Calculated properties

Crystal & Symmetry & Functional & Result \\
\hline
ordered Hf₀.₅Ti₀.₅In₀.₅Al₀.₅ & P4mm & r2SCAN & bulk modulus K 109 GPa \\
LaTaON₂ & P2₁/c & r2SCAN & average net Bader charge per La atom 2.03 e; average net Bader charge per Ta atom 2.71 e; average net Bader charge per O atom -1.37 e; average net Bader charge per N atom -1.69 e \\
BaAsSe3 & P21/c & r²SCAN+rVV10 & occupation n_5p per Ba atom 6.0; centroid of the occupied Ba 5p PDOS (E_VBM = 0) -12.16 eV; occupation n_4s per As atom 1.5; centroid of the occupied As 4s PDOS (E_VBM = 0) -11.96 eV; occupation n_4p per As atom 3.0; occupation n_4p per Se atom 4.7 \\
Bi3ScMo2O12 & C2/c & r2SCAN & E_hull 0.0 meV/atom; E_coh per atom 5.22 eV/atom; density ρ 6.89 g/cm^3; formation energy with SOC -2.011 eV/atom \\
CsAg₂AuS₂ & C2/m & r²SCAN+rVV10 & electric field gradient Vzz at S 4.39 ×10²¹ V/m²; sulfur electric field gradient (EFG) asymmetry parameter 0.83; unsigned quadrupole coupling constant (QCC) of S 7.37 MHz; highest ν_NQR(S) 4.09 MHz \\
Sc₈Si₃Te₄S & R3̄m & r2SCAN & worst-axis ρ0λ 38.4 ×10⁻¹⁶ Ω m² \\
YSc₂Zr₃N₆ & C2/m & r2SCAN & V/N 12.2 Å³/atom \\
K₂TlCeBr₆ & P2₁/c & r²SCAN+U & E_hull 26 meV/atom; density ρ 3.97 g/cm^3 \\
Tl₃BiCl₆ & P4₂/m & r²SCAN shifted to the HSE06 gap+SOC & RI at 589 nm (polarization ⊥ c) 2.36; index of refraction along c at a wavelength of 589 nm 2.32 \\
Ca₂Pt₄ZnSn₃ & P4̄m2 & r2SCAN & ε″ (interband, 0.5 eV) 91; ε″ (interband, 0.75 eV) 46; ε″ (interband, 1 eV) 31; ε″ (interband, 1.25 eV) 22; ε″ (interband, 1.5 eV) 20; ε″ (interband, 2 eV) 9.2 \\
SrPdZn₂In & Imm2 & r2SCAN & average net Bader charge per Sr atom 1.40 e; average net Bader charge per Pd atom -1.03 e; average net Bader charge per Zn atom -0.20 e; average net Bader charge per In atom 0.02 e \\
K₃BS₃O₁₂ & Ibca & r2SCAN & ratio of bulk to shear moduli (K/G) 2.28; speed of sound (longitudinal) 4.32 km s⁻¹; transverse sound velocity 2.27 km s⁻¹; average speed of sound 2.54 km s⁻¹; Debye temperature θD 307 K; amorphous limit of the lattice thermal conductivity 0.81 W/(m K) \\